DFT results

According to PET-OMat-S (machine-learned potential), La2Al3Sn (Pmm2) (remark: without LO-TO splitting) has a highest Γ-point phonon frequency of 390 cm-1.